DFT results

At the a learned potential, on a structure that the potential relaxed and DFT didn't level, Na4SiO5 (Cm) shows a volume of the MLFF-optimized structure without DFT optimization of 14.00 Å3/atom, a MLIP formation energy (MLIP-relaxed structure, no DFT relaxation) of -2.001 eV per atom and a ΔE_MLIP vs. competing phases (MLIP-relaxed, not DFT-relaxed) of 146 meV atom⁻¹.

At the evGW0 from PBE level, calcium carbide (P3121) shows a lowest direct quasiparticle bandgap at the evGW₀ level of 5.08 eV.